r2SCAN+rVV10 run on Tl3Bi3ZrTe8 in R-3m finished: average Bader charge of Tl = 0.47 e, average Bader charge of Bi = 0.84 e, average Bader charge of Zr = 1.84 e, average Bader charge of Te = -0.72 e
r2SCAN run on NbV5Mo2 in I4/mmm finished: average Bader charge of Nb = -0.05 e, average Bader charge of V = 0.37 e, average Bader charge of Mo = -0.90 e
r2SCAN run on Ba2Ti3Ru4O18 in P21/c finished: average Bader charge of Ba = 1.69 e, average Bader charge of Ti = 2.33 e, average Bader charge of Ru = 2.14 e, average Bader charge of O = -1.05 e
r2SCAN run on WNi4Pt3 in C2/m finished: average Bader charge of W = 1.12 e, average Bader charge of Ni = 0.17 e, average Bader charge of Pt = -0.60 e